DFT results

Crystal	System	Method	Remark	(0/-1) charge transition level above the VBM of amorphous La<sub>2</sub>O<sub>3</sub> [eV]	(-1/-2) charge transition level above the VBM of amorphous La<sub>2</sub>O<sub>3</sub> [eV]
O vacancy with 2 of its neighboring O swapped for 2 N, near the a-La<sub>2</sub>O<sub>3</sub>/a-SiO<sub>2</sub> interface	d<sub>int</sub> = 0.5 Å (in a-La<sub>2</sub>O<sub>3</sub>, from interface #1)	DFT (r2SCAN)	one site in one model; the same calculation in HSE06 missed its lab check	2.78	3.08